DFT results

compound & case & method & remark & result \\
\hline
reaction Sc(MeCp)3* → Sc(MeCp)2* + (MeCp)* on Al/Sc-terminated Al3Sc(111) precovered with 15.3 Al per nm² & in-plane cell area 2.03 nm² & harmonic transition-state theory on rev-vdW-DF2 & this method missed its lab check on clean surfaces' barriers; the barrier may be too high, as the path starts above the reactants' lowest state; only an estimate, as no saddle converged; may be too fast, as any rise to the separated fragments isn't counted & log10 γ at 300 °C, γ = reaction probability per gas-surface collision -3.4 \\
an extra C atom in amorphous W36Si14N50 & mean over cells, without zero-point energy & PBEsol on rescaled r2SCAN geometries & not checked against measurements; a cell of the glass isn't fully settled; the settled glass's own saddles weren't calculated, which makes the barrier unsure; a most stable site has a host atom moved to another place, and a lower one may have been missed; the glass itself settled at a site, which makes this unsure; the glass itself settled at a saddle, which makes this unsure; leaves out a cell with no converged saddle; for H in metallic glasses such barriers are mostly above the measured ones; a learned potential made the glass & diffusion barrier 3.17 eV \\